| crystal | symmetry | theory | average nearest-neighbor distance at the 10-coordinate Cu site [angstrom] |
|---|---|---|---|
| CuNaH2O2 | Pm | DFT (PBEsol) | 2.438 |